Simulation summary

crystal & symmetry & case & theory & computed widest gap in the density of states around E$_{F}$ [eV] & computed HOMO-LUMO energy gap ΔE$_{HL}$ [eV] \\
\hline
IrPTe & #29 & As-on-P substitution (AsP), 1-in-8 replacement & HSE06 & 1.373 & 1.373 \\